DFT results

Compound & Space group & Theory & Remark & Enthalpy of mixing ΔH_mix from the I4/m end members Sr2SnZrO6 and Mg2SnZrO6 [meV/atom] \\
\hline
tetragonal SrMgSnZrO6 & I-4, tetragonal & rigid-ion Morse (force field) & doubtful: the cell and its end members may not have kept one structure & -0.170 \\